DFT (r2SCAN) gives YScF6 (space group Pmn2_1) a V/N of 11 Å^3/atom. DFT (r2SCAN) gives the (201) FeGeSi surface (space group Cmce) (nonmagnetic calculation) an E_surf of 1.8 J/m2. r2SCAN+rVV10 predicts that ScSn2Bi3 (space group Pm) (no spin) has a V/N of 33 Å^3/atom. r2SCAN+U gives ZrVO3 (space group Pna2_1) a theoretical density of 5.58 g cm⁻³ and a ΔE vs. competing phases of 68 meV/atom. r2SCAN+DMFT at 600 K, paramagnetic gives ZnMn3O4 (space group P-43m) (double counting: following, kelvin: 600) a band gap of the paramagnetic state from DMFT of 2.2 eV, a maximum persistent local magnetic moment along one axis in the paramagnetic state (DMFT) of 4.80 μB and a largest instantaneous local magnetic moment along one axis from DMFT of 4.82 μB. DFT (r2SCAN) gives GaHfN (space group P3m1) a V/N of 14 Å^3/atom. hybrid DFT (HSE06) gives Na2Cd2ZrO5 (space group P-1) a calculated minimum direct band gap of 3.40 eV, a theoretical density of 5.76 g cm⁻³ and a ΔE vs. competing phases of 27 meV/atom. DFT (r2SCAN) predicts that Fe6WO12 (space group R-3) has a theoretical density of 5.36 g cm⁻³, a ΔE vs. competing phases of 97 meV/atom and an atomisation energy per atom of 5.41 eV per atom.